## CoPd5 (P-62m), +0.75% biaxial strain in the (10-10) plane
HSE06 hybrid DFT results
calculated band gap Eg: 0.00 eV

## In₅NAs₃Sb (#160)
r²SCAN+SOC results
calculated band gap Eg: 0.00 eV